| Formula | Space group | Functional | Remark | Energy of mixing from Ti2VSi2Ge and Hf2VSi2Ge in the Cmmm structure [meV/atom] |
|---|---|---|---|---|
| orthorhombic ordered Hf₀.₅Ti₁.₅VSi₂Ge | Pmm2 | optB86b-vdW | doubtful: it includes the strain energy of another functional's geometry | 7.744 |